{"formula": "CoAgO4", "sg": "No. 38", "xc": "TPSS", "electronic DOS in a window of about ±0.2 eV centered on the Fermi energy [states/eV per atom]": 0.620}
{"formula": "ordered Ga2S1.5Se1.5", "sg": "No. 10", "xc": "DFT (LDA)", "remark": "doubtful", "electronic DOS in a window of about ±0.2 eV centered on the Fermi energy [states/eV per atom]": 0.224}
{"formula": "Ag2PdPbO4", "sg": "No. 119", "xc": "DFT-PBE", "electronic DOS in a window of about ±0.2 eV centered on the Fermi energy [states/eV per atom]": 0.412}
{"formula": "WIrO4", "sg": "No. 187", "xc": "DFT-r2SCAN", "electronic DOS in a window of about ±0.2 eV centered on the Fermi energy [states/eV per atom]": 0.938}
{"formula": "PdPtS2", "sg": "No. 164", "xc": "DFT-r2SCAN", "electronic DOS in a window of about ±0.2 eV centered on the Fermi energy [states/eV per atom]": 0.377, "mean magnitude of the group velocity on the Fermi surface [10⁵ m/s]": 3.718}
{"formula": "ZnIn2PbO6", "sg": "No. 187", "xc": "DFT-PBE", "electronic DOS in a window of about ±0.2 eV centered on the Fermi energy [states/eV per atom]": 0.231}
{"formula": "AuCuHg2Si2", "sg": "No. 22", "xc": "AM05", "electronic DOS in a window of about ±0.2 eV centered on the Fermi energy [states/eV per atom]": 0.360}
{"formula": "trizinc diantimonide (Zn3Sb2)", "sg": "No. 224", "case": "at a pressure of 3 GPa", "xc": "WC", "remark": "doubtful", "electronic DOS in a window of about ±0.2 eV centered on the Fermi energy [states/eV per atom]": 0.272}
{"formula": "ordered Sn0.5Ge0.25Si0.25", "sg": "No. 160", "xc": "DFT-PBE", "electronic DOS in a window of about ±0.2 eV centered on the Fermi energy [states/eV per atom]": 0.193, "mean magnitude of the group velocity on the Fermi surface [10⁵ m/s]": 5.042}
{"formula": "PdNi3Si2", "sg": "P-3m1", "xc": "DFT-PBE", "electronic DOS in a window of about ±0.2 eV centered on the Fermi energy [states/eV per atom]": 0.558}
{"formula": "Pb4GeSn3", "sg": "P2", "case": "-2% uniaxial strain along [001]", "xc": "DFT-r2SCAN", "electronic DOS in a window of about ±0.2 eV centered on the Fermi energy [states/eV per atom]": 0.151, "energy difference ΔE with respect to the unstrained lattice [meV atom⁻¹]": 1.554, "uniaxial stress (tension positive) [GPa]": -0.613}
{"formula": "CuCo2AlO4", "sg": "No. 12", "case": "at a pressure of 3 GPa", "xc": "DFT-PBE", "electronic DOS in a window of about ±0.2 eV centered on the Fermi energy [states/eV per atom]": 0.328}
{"formula": "TaNbN2", "sg": "P3m1", "xc": "DFT-PBEsol", "electronic DOS in a window of about ±0.2 eV centered on the Fermi energy [states/eV per atom]": 0.247, "mean magnitude of the group velocity on the Fermi surface [10⁵ m/s]": 3.304}
{"formula": "Cd3PSb", "sg": "Cmme", "case": "on the lattice of Cd3PAs", "xc": "RPBE", "remark": "doubtful", "electronic DOS in a window of about ±0.2 eV centered on the Fermi energy [states/eV per atom]": 0.243}
{"formula": "Be2CrCo", "sg": "No. 225", "xc": "DFT-PBEsol", "electronic DOS in a window of about ±0.2 eV centered on the Fermi energy [states/eV per atom]": 0.918, "mean magnitude of the group velocity on the Fermi surface [10⁵ m/s]": 3.339, "spin polarisation of the electronic states near the Fermi level [%]": 27.31, "G_Hill [GPa]": 80.90, "VRH Young's modulus [GPa]": 209.2, "elastic modulus C11 [GPa]": 211.5}
{"formula": "Zr2Ti2NbN5", "sg": "No. 12", "case": "under biaxial strain of -1% in the (001) plane", "xc": "DFT (LDA)", "electronic DOS in a window of about ±0.2 eV centered on the Fermi energy [states/eV per atom]": 0.391}